Crystal; Symmetry; Case; Method; Remark; Result
reaction Al(acac)I* → AlI* + acac* on Al/Cu-terminated θ-CuAl2(101); -; acac: acetylacetonate; RPBE//rev-vdW-DF2; -; energy barrier for the surface reaction from the adsorbed initial state 0.83 eV
p(2×2) asymmetric-dimer phase of bare Ge(100); -; "band of the rock of CH3 bonded to N (the 3rd highest in wavenumber of 4 such; one mode per cell) at the reacting site after the step SiMe3(NMe2) → SiMe3* + NMe2*, lateral cell size 1.3 nm²"; r2SCAN+rVV10; the product may have lower forms; "ν̃_harm 1105 cm-1; harmonic vibrational frequency upon H-to-D isotopic substitution 845 cm-1"
sapphire (aluminum(III) oxide); -; defect pair of a fluorine dopant on an oxygen site and a carbon dopant on an aluminum site, charge +3, spin 1/2, about C1 symmetry, nucleus: O with 4 Al at 1.87 to 2.06 Å, 2.43 Å from the atom with the most spin; PBEsol on HSE06 geometries; the sign means little, as η is near 1; C_Q(¹⁷O) 1.26 MHz
polar Pca2₁ phase of ZrO2 with 6.25 cat.% La and compensating vacancies on 1.56% of O sites; -; (111) film with ε_xx = ε_yy = -1% in the film plane, one Zr30La2O63 SQS supercell, homogeneous reversal via space group Pbcm, O atoms traversing the cation planes; GGA-PBEsol; "the same calculation in r2SCAN+rVV10 missed its lab check; real films switch at far lower fields"; "intrinsic coercive field for forward switching, from the steepest slope of the energy path 14.5 MV/cm; theoretical intrinsic coercivity from the steepest slope of the polarization-reversal path, backward 13.8 MV/cm"
iron monoaluminide; #221; cleavage along the (211) plane, both surfaces Fe–Al terminated, initial interplanar distance 1.16 Å at the cleavage plane; PBEsol on rescaled r2SCAN geometries; not checked against measurements; "rigid W_sep (both faces together, unrelaxed) 6.21 J/m2; ideal cleavage strength (rigid separation, estimated at the opening where the r2SCAN stress peaks) 37.2 GPa"
amorphous InGaZnO_x (In/Ga/Zn molar ratio 1/4/1); -; "O atom (bonded to 3 Ga; 2.43 Å from the defect) at interstitial H (charge -1; as H on metal; nearest metals Ga at 1.6 Å, Ga at 1.6 Å, Ga at 2.5 Å, Ga at 3.1 Å and Ga at 3.3 Å)"; r²SCAN; "such values missed their lab check; a learned potential made the glass; usually not the lowest form at this charge; includes a lasting rearrangement of the glass"; "¹⁷O NMR quadrupolar coupling parameter C_Q -2.84 MHz; η (EFG) 0.87"
cyclo[C(CH3)(O)CHCCHCH](ads) + O(ads) → cyclo[C(CH3)(O)CHCCCH](ads) + OH(ads) on Rh(100); -; -; optB88-vdW//rev-vdW-DF2; the same calculation in rev-vdW-DF2 missed its lab check; energy barrier measured from the isolated adsorbed reactants 1.21 eV
bare TiN(100); -; ordered monolayer of the amine C10H6F17N (R-NH2 → RNH2*, R = 1H,1H,2H,2H-perfluorodecyl), 2.8 molecules per nm², 1 per cell; optB88-vdW on rev-vdW-DF2 geometries; not checked against measurements; monolayer formation energy per molecule from the uncoated substrate and the vapor (negative values favorable) -2.04 eV
wurtzite gallium mononitride; #186; molybdenum at an interstitial site, in the lowest-lying minimum on its diffusion path; DD-r2SCAN; not checked against measurements; "relaxation volume in charge state +3 with the Fermi level at the valence band maximum 18.8 Å3; relaxation volume in charge state +3 with the Fermi level at the conduction band minimum 36.9 Å3"
BP; F-43m; Ti on B's site at the coherent twin boundary on (111), a rotation twin, charge +1; PBEsol on rescaled r2SCAN geometries (VASP); "not checked against measurements; uncertain by about 0.005 eV from the potential step across the fault"; "dopant segregation energy at the site closest to the fault plane, taken from the side of the polar fault with the lower dopant energy, negative values meaning segregation is favored 0.180 eV; dopant segregation energy at the most favorable site near the fault, taken from the side of the polar fault with the lower dopant energy, negative values meaning segregation is favored -0.227 eV"
As-terminated In0.5Ga0.5As(001)/Al2O3 heterostructure; -; "As atom (bonded to 1 H at 1.53 Å, 2 Ga at 2.49 to 2.50 Å and 1 In at 2.66 Å; bonded to the added H; 9.7 Å into the In0.5Ga0.5As from the other interface) at interstitial H (charge +1; 9.0 Å into the In0.5Ga0.5As from the interface) in a stack"; PBEsol ΔSCF on HSE06 geometries; "atoms' shifts narrowly missed their lab check; one small model of the interface; the alloy is an ordered stand-in"; "As 3d binding energy minus its average over interior sites of the In0.5Ga0.5As without the defect 0.72 eV; initial-state part of ΔE_B(As 3d) w.r.t. the mean E_B of interior sites in In0.5Ga0.5As with the defect absent 0.59 eV; core-hole screening term in the arsenic 3d photoemission shift from the mean line inside the In0.5Ga0.5As before the defect is introduced 0.13 eV"
hydroxylated α-cristobalite SiO2(101) with 4.9 single silanols per nm²; -; "reaction O-Fe(iPr-amd)* + H2O → O-Fe(OH)* + HiPr-amd (co-reactant's ligand exchange; following O-H* + Fe(iPr-amd)2 → O-Fe(iPr-amd)* + HiPr-amd; the grafted Fe is bonded to one O and one OH of the surface; iPr-amd = N,N'-diisopropylacetamidinato), 1.63 nm² slab cell"; r2SCAN+rVV10; not checked against measurements; "E_ads before reaction (negative = bound) -0.80 eV; E_rxn (separated products vs. separated reactants) 0.67 eV; energy of the separated products relative to the separated reactants, at the best site found 0.31 eV; energy of reaction from isolated reactants to adsorbed products, before any product desorbs -1.16 eV; desorption energy of the gaseous product 1.83 eV"
amorphous InGaZnO_x (In/Ga/Zn molar ratio 4/2/3); -; "In atom (neighbours O at 2.03, 2.13, 2.15, 2.20 and 2.21 Å; nearest metal Ga at 2.96 Å; 4.95 Å from the defect) at an O vacancy holding one H (charge 0; as H on metal; the missing O was bonded to 1 In, 1 Ga and 1 Zn; nearest metals Ga at 2.1 Å, Zn at 2.2 Å, In at 2.5 Å, Zn at 3.0 Å and Zn at 3.5 Å)"; HSE06 on r2SCAN geometries; "a learned potential made the glass; it may ionize in a larger cell; this form is never the stable one in HSE06"; "integrated s spin density within the atom's PAW sphere 0.007 electrons; p spin population ρ_p inside the atom's PAW sphere 0.006 electrons; n_d↑ − n_d↓ in the atom's PAW sphere 0.004 electrons"
CHCCCH/Ir(100) adsorption system; -; -; RPBE//rev-vdW-DF2; the same calculation in rev-vdW-DF2 missed its lab check; "surface binding energy of the adsorbate, E_b (negative if bound) -3.90 eV; ΔE_form (ref. CH4(g) and H2(g)) 5.11 eV"
ZnO(10-10) (wurtzite), fluorinated, 11.9 F per square nanometre; -; "Cl atom (in ClH2Si; bonded to Si) of reacted SiH2Cl2 (split into ClFH2Si (with F from the slab, with no bond to the surface) and Cl (on Zn)), areal coverage of 0.75 per square nanometer"; HSE06 ΔSCF on r2SCAN+rVV10 geometries; "not checked against measurements; the surface is metastable, as it has a lower form; other products may be lower"; Cl 2p3/2 BE shift (reference: Cl attached to Si in SiH2Cl2 vapor) -0.14 eV
monoclinic hafnium(IV) oxide; -; defect pair of hydrogen at an interstitial site and a tantalum dopant on a hafnium site, defect charge -1, C1 point symmetry; RPBE at r2SCAN's lattice; -; hydrogen–tantalum bond distance in the defect center 1.810 angstrom
lithium metatantalate; #161; LiNbO3 prototype, isotropic in-plane tensile strain in (11-20), out-of-plane dimension relaxed; HSE06 on r2SCAN geometries; "not checked against measurements; in r2SCAN an instability sets in before the peak"; biaxial σ_ideal (est. at r2SCAN peak strain) 16.3 GPa
gaseous YCl3(PMe3); -; name: trichloro(trimethylphosphine)yttrium; PBE0-D3(BJ)//ωB97X-D3(BJ); not checked against measurements; "vertical IE 9.75 eV; adiabatic IE 8.48 eV; EA_adiab 0.61 eV; anion vertical detachment energy 1.19 eV"
the product complex of the gas-phase protolysis WH2Cl4 + H2 → WH3Cl3 + HCl; -; singlet; ωB97X-V; -; net Hirshfeld charge on the first reactant moiety -0.09 e
β-Si3N4(0001) with 6.0 × 10^14 cm⁻² NH2 and 6.0 × 10^14 cm⁻² NH; -; etch step (*N)2(*NH)SiF + HF(g) + HF(g) → (*N)(*NH)SiF2 + *NH + HF(g) (HF breaking the Si-N back bond (to *N), with a second HF as the proton's relay), lateral cell area of 1.50 nm²; r2SCAN+rVV10; "this method missed its lab check on barriers; a barrierless path may exist; a better way to the gas may need less; a higher saddle may lie on the way; the saddle covers only part of the step"; overall barrier including desorption (largest rise from any state to a later one) 1.73 eV
amorphous Si2N2O terminated with 1.7 NH2, 3.4 OH and 3.4 NH per nm²; -; "F atom (in CF2; bonded to C; one of 2 alike) of reacted CF2 (inserted into a surface Si-N bond), areal coverage of 0.85 per square nanometer"; HSE06 ΔSCF on r2SCAN+rVV10 geometries; "not checked against measurements; one small patch, and a learned potential made the glass; the surface is metastable, as it has a lower form; other products may be lower"; F 1s BE shift (reference: F attached to C in CF2 vapor) -4.33 eV
3L MoS2/WS2/WS2 (bottom → top, AbA BaB AcA); -; site letters run upward, cations lowercase and anions uppercase, layers constrained to equal in-plane lattice constants; rev-vdW-DF2; "not checked against measurements; this method probably binds layers somewhat too strongly"; interlayer binding energy E_b per interface 22.56 meV Å⁻²
cubic diamond (carbon); -; defect pair of sulfur at a substitutional site and aluminum at a substitutional site, charge 0, spin 1/2, about Cs symmetry, nucleus: Al with 6 C at 1.74 to 2.33 Å and 1 S at 2.01 Å, part of the defect, 2.01 Å from the atom with the most spin; HSE; the isotropic part lacks core polarization; "smallest-magnitude principal value of the ²⁷Al hyperfine tensor 2.14 MHz; intermediate-magnitude principal component of A(²⁷Al) 3.04 MHz; aluminum-27 A-tensor principal value with the largest magnitude 3.60 MHz"
moly disilicide; #139; iron dopant on a silicon site; PBEsol on r2SCAN geometries; "not checked against measurements; may not be converged with the cell's size"; solution energy of Fe relative to bulk Fe and bulk Si 2.28 eV
zinc-blende carborundum; -; scandium dopant on a silicon site, total spin moment of 0 μB in the +1 charge state and 1 μB in the 0 charge state; HSE; "the spin is unsure; may be a broken-symmetry spin state; from an extrapolated curve; such values missed their lab check"; "energy released on relaxing charge state +1 from the equilibrium geometry of charge state 0 to its own 0.40 eV; Huang–Rhys factor for lattice relaxation after the charge-state change 0 → +1, evaluated in charge state +1 7.8"
hafnium zirconate; #7; defect pair of a tungsten dopant on a hafnium site and a nitrogen dopant on an oxygen site, polar orthorhombic phase, Hf and Zr in alternate (001) planes, charge 0, spin 1/2, on the O site with 2 Hf and 1 Zr at a mean 2.11 Å, about C1 symmetry, nucleus: Zr with 7 O at 2.04 to 2.28 Å, 3.4 Å from the atom with the most spin; r2SCAN on HSE06 geometries; -; net spin within the atom's Voronoi cell 0.009 electrons
amorphous Ga-Zn-O with Ga:Zn = 1:5; -; O atom (bonded to 4 Zn at 1.93 to 2.03 Å), quenched, defect-free, sample ID 3; LAK on r2SCAN geometries; "such values missed their lab check; a learned potential made the glass"; ¹⁷O NMR quadrupolar coupling parameter C_Q -1.89 MHz
2H-moly disulfide; -; defect pair of a rhenium dopant on a molybdenum site and a carbon dopant on a sulfur site, 2H polytype, at the measured lattice, charge +1, atom: Mo with 1 C at 2.01 Å and 5 S at 2.41 to 2.44 Å, 2.0 Å from the defect; r2SCAN ΔSCF; such values missed their lab check, which had only other elements; "E_B(Mo 3d) − E_B(Mo 3d, perfect crystal) 0.30 eV; initial-state component of the molybdenum 3d XPS chemical shift, referenced to the defect-free host 0.29 eV; core-hole screening component of the molybdenum 3d XPS chemical shift vs. the defect-free crystal 0.01 eV"
CuAu-I ordered InGaAs2; P-4m2; Fe on Ga's site, net spin 5 μB at charge 0 and 4 μB at charge -1; HSE; such values missed their lab check; 0 K emission peak width (FWHM) for capture of a CBM electron by the 0 charge state 0.10 eV
CH3CH(CH3)OH* → CH3C(CH3)OH* + H* on Ru(0001) precovered with 2.9 CH2CHCH2/nm²; -; simulation cell of 1.02 nm² in the surface plane; RPBE//rev-vdW-DF2; the reactant is unbound in this method, so this means little; energy barrier for the surface reaction from the adsorbed initial state 1.40 eV
bare Ti(0001) surface; -; "surface Ti atom (bonded to 9 Ti, and to 2 O of the adsorbate; 0.2 Å above the adsorbate-free surface's top heavy atom; one of 2 alike) beside reacted RuO4 (split into ORu (on Ti) and 3 × O (on Ti)), areal coverage of 0.84 per square nanometer"; PBEsol ΔSCF on r2SCAN+rVV10 geometries; "its lab check passed, but had no case like this; other products may be lower"; "BE(Ti 2p3/2) relative to the Fermi edge with single-line experimental calibration 454.21 eV; XPS chemical shift of Ti 2p3/2 from the substrate component 0.48 eV"
gaseous PbF3; -; name: lead trifluoride; binary-encounter-Bethe (BEB) theory on G0W0 levels//ωB97X-D3(BJ); "this method missed its lab check; too low, as an outer core shell is left out"; peak value of the total electron ionisation cross-section Q_ion 7.15 Å²